Calculated properties

Q: What does r²SCAN give for orthorhombic Rh₅Ga₃ (Cmmm, #65)?
A: The formation energy is -0.52 eV/atom.

Task: estimate the r²SCAN result for cubic ScNbCo₄ (F-43m, #216).
Answer: formation energy -0.11 eV/atom

Q: What does r²SCAN give for tetragonal SrMgRhZn₂ (P4/mmm, #123)?
A: The formation energy is -0.30 eV/atom.

In experiments on NbC (NaCl type, Fm-3m), the formation enthalpy is -33.6 kcal/mol (298 K).
Q: What does r²SCAN give for hexagonal NbC (P6₃/mmc, #194)?
A: The formation energy is -0.62 eV/atom.

Q: What does r2SCAN+rVV10 give for rhombohedral CrSnV₃Te₈ (R3m, #160)?
A: The formation energy is -0.45 eV/atom.

Q: What does r²SCAN give for SrLaC4 (C2/m)?
A: The formation energy is -0.21 eV/atom.

Q: What does r²SCAN give for orthorhombic Sr₃Rh₂Zn₉ (Immm, #71)?
A: The formation energy is -0.30 eV/atom.

Task: estimate the r²SCAN result for BaSrP2O7 (Pnma).
Answer: formation energy -3.02 eV/atom

Q: What does r²SCAN give for RhZn2Al (I4/mmm)?
A: The formation energy is -0.53 eV/atom.

Task: estimate the r2SCAN+rVV10 result for monoclinic Tl₃Dy₂AcTe₆ (C2/m, #12).
Answer: formation energy -1.26 eV/atom

Task: estimate the r²SCAN result for Pd2Cu3Au (P4/mmm).
Answer: formation energy -0.12 eV/atom

Task: estimate the r²SCAN result for triclinic Rb₂CdPu₃O₁₂ (P1, #1).
Answer: formation energy -2.30 eV/atom